Simulation summary

According to HISS, the point defect Fe_Si in low quartz (SiO₂) (N↑ − N↓ equivalent to 3 μB at q = +1 and 4 μB at q = 0) (remark: this method missed its lab check) has a transition level above valence band (+1/0) of 0.72 eV and a transition level below conduction band (+1/0) of 8.26 eV.
At the HSE06 level, B on Al's site next to interstitial N in wurtzite AlN (space group P63mc) (in its lowest form at each charge) (remark: the spin is unsure; not checked against measurements) shows a transition level above valence band (+1/0) of 1.60 eV, a pressure coefficient of the transition level's height above the valence band (+1/0) of -7 meV/GPa and a pressure coefficient of the transition level's depth below the conduction band (+1/0) of 51 meV/GPa.
At the r2SCAN+rVV10 level, Nb_W in free-standing monolayer Janus 2H-WSSe (remark: depends on the cell's size; such values missed their lab check) shows a transition level above valence band (+1/0) of -0.27 eV, a transition level below conduction band (+1/0) of 2.12 eV and a transition level relative to the vacuum level (+1/0) of -5.94 eV.
According to HSE06, interstitial Si in ScAl7N8 (space group Cm) (an ordered alloy) (remark: a lower state may be missing; not converged with the cell's size; the host's gap may be too narrow; this method missed its lab check) has a transition level above valence band (-1/-2) of 4.21 eV and a transition level below conduction band (-1/-2) of 1.16 eV.